| formula | symmetry | system | method | remark | result |
|---|---|---|---|---|---|
| Cs3PoSe | P-6 | neutral Po monovacancy (V_Po) (site 2 of 2), 30 atoms per supercell | revTPSS | doubtful: the moment doesn't fit the electron count, so bands are partly filled on this k-mesh | net spin magnetisation per cell 1 μB; largest atomic spin magnetic moment 0.009 μB |
| M'-type YTaO4 | - | Fe on the Ta site (Fe_Ta), sublattice concentration 1/4 | GAM | - | net spin magnetisation per cell 3 μB; largest atomic spin magnetic moment 2.444 μB |
| awaruite (Ni3Fe) | - | Cd on the Ni site (Cd_Ni), sublattice concentration 1/24 | AM05 | doubtful | net spin magnetisation per cell 36.36 μB |
| Sr2As | I4/mmm | neutral native As interstitial (As_i), 30 atoms per supercell | MS1 | doubtful | net spin magnetisation per cell 0.074 μB; largest atomic spin magnetic moment 0.003 μB |
| K2AgCoH6 | P-3m1 | neutral K monovacancy (V_K), 30 atoms per supercell | DFT (LDA) | - | net spin magnetisation per cell 1 μB; largest atomic spin magnetic moment 0.329 μB |
| tetragonal LaVO4 | I41/amd | Na substituting for La, 1 in 6 | DFT (r2SCAN) | - | net spin magnetisation per cell 2.001 μB; largest atomic spin magnetic moment 0.241 μB |
| PbB2Se4 | I422 | Bi on the Se site (Bi_Se), sublattice concentration 1/16 | DFT (LDA) | doubtful: the moment doesn't fit the electron count, so bands are partly filled on this k-mesh | net spin magnetisation per cell 0.773 μB; largest atomic spin magnetic moment 0.191 μB |
| Ca6SnO8 | Fm-3m | Fe on the Sn site (Fe_Sn), sublattice concentration 1/4 | SCAN+rVV10 | - | net spin magnetisation per cell 2 μB; largest atomic spin magnetic moment 1.773 μB |
| Zr2Ti2CrN5 | I4mm | neutral Ti monovacancy (V_Ti) (site 1 of 2), 50 atoms per supercell | DFT (PBEsol) | not the ground state; doubtful | net spin magnetisation per cell 12.05 μB |
| AgZn3InS5 | P1 | Sb on the S site (Sb_S) (site 2 of 10), sublattice concentration 1/20 | vdW-DF2 | - | net spin magnetisation per cell 1 μB; largest atomic spin magnetic moment 0.230 μB |
| K2Li2ThS4 | C2/m | Ba on the K site (Ba_K), sublattice concentration 1/8 | r2SCAN+rVV10 | doubtful: the moment doesn't fit the electron count, so bands are partly filled on this k-mesh | net spin magnetisation per cell 0.556 μB; largest atomic spin magnetic moment 0.097 μB |
| Li7AuN2 | Cmmm | neutral Li vacancy (12-fold site), 40-atom cell | MGGAC | - | net spin magnetisation per cell 0.996 μB; largest atomic spin magnetic moment 0.380 μB |